| Crystal | Space group | Case | Functional | Remark | Result |
|---|---|---|---|---|---|
| Ta5Nb3Pt2 | Amm2 | - | rev-vdW-DF2 | doubtful: it includes the strain energy of another functional's geometry | mixing energy relative to Nb4Pt and Ta4Pt in the Fmmm structure 1.797 meV per atom |
| Ga2AlPAs2 | Cm | - | HSE06 | - | theoretical min. direct gap 2.237 eV |
| Na2TiF6 | P-62m | - | r2SCAN | doubtful: two programs disagree under PBEsol | static relative permittivity 17.2 |
| Sr2Sc2InGa | Imma | - | optPBE-vdW | - | ΔHf -0.37 eV per atom |
| NbAsP | C2/m | - | r2SCAN | - | isotropic shear modulus μ (Hill approximation) 100.7 GPa; aggregate Young's modulus Y (VRH) 245.2 GPa; isotropic Poisson ratio (VRH) 0.218; longitudinal wave speed cL in a polycrystal 6.608 km/s; S-wave velocity of the polycrystalline material 3.969 km/s; Debye temperature ΘD from the average sound velocity 506.2 K |
| In3GaS4 | R3m | using the In3GaSe4 cell parameters | HSE06+D3(BJ) | - | theoretical min. direct gap 1.268 eV |
| Ti2IrN | R-3m | - | PET-OMat-S (machine-learned potential) | - | isotropic shear modulus μ (Hill approximation) 120.3 GPa; aggregate Young's modulus Y (VRH) 307.5 GPa; elastic modulus C11 421.3 GPa; elastic modulus C12 115.8 GPa; elastic modulus C13 129.9 GPa; elastic modulus C33 491.6 GPa |
| TaWMoC3 | R3 | - | PBEsol | - | ρλ perpendicular to the c-axis 10.62 10⁻¹⁶ Ω m²; bulk resistivity × MFP, c direction 11.18 10⁻¹⁶ Ω m²; isotropic Poisson ratio (VRH) 0.244; longitudinal wave speed cL in a polycrystal 7.111 km/s; S-wave velocity of the polycrystalline material 4.139 km/s; Debye temperature ΘD from the average sound velocity 623.0 K |
| L12 Pt3In | - | (111) biaxial strain, ε = +0.8% | PET-OMAD-S (machine-learned potential) | without LO-TO splitting | ω_max(Γ) 183 1/cm |
| Al4Si3GeP4 | Cm | - | PBEsol | - | theoretical band-gap energy 0.79 eV |
| Cd4S2SeTe | R3m | -0.75% uniaxial strain along [1-100] | r2SCAN0+SOC | - | theoretical min. direct gap 1.336 eV; total energy per atom referenced to zero strain 0.242 meV per atom; σ (uniaxial, tension positive) -0.365 GPa |
| PdNiSn4 | R-3m | using the CoNiSn4 cell parameters | PBEsol | - | near-Fermi-level density of states (DOS, window half-width ≈ 0.2 eV) 0.361 states/eV per atom |
| Hf2GaC | R3m | - | PBEsol | - | longitudinal wave speed cL in a polycrystal 4.984 km/s; S-wave velocity of the polycrystalline material 3.003 km/s; Debye temperature ΘD from the average sound velocity 392.8 K |
| Ga4PBiSb2 | Pmm2 | - | PBEsol | - | lowest zone-center optical phonon frequency (negative if imaginary) 36.36 1/cm |
| Ba3SrZn4In4 | Pm | - | r2SCAN | - | near-Fermi-level density of states (DOS, window half-width ≈ 0.4 eV) 0.584 states/eV per atom; highest phonon frequency at q = 0 for the cell used in the calculation 141.0 1/cm; mixing energy relative to BaZnIn and SrZnIn in the C2/m structure 3.997 meV per atom |
| LiCu2N2 | I4/mmm | - | r2SCAN | - | atomic volume 9.4 A^3/atom |